Computed values

hexagonal Ti₆AlSi [P6̄m2] by r2SCAN -> crystallographic density D_x 4.44 g/cm3, E_compound − E_competing phases 34 meV/atom, cohesive energy (E_coh) 4.93 eV/atom, density of states at the Fermi level 0.61 per eV per atom